A 2D form of Bi2 Mn1 Se2 Te2 (#166) (1 layer) was studied in DFT (LDA), where its cleavage energy Ecl equals 0.3 J/m^2.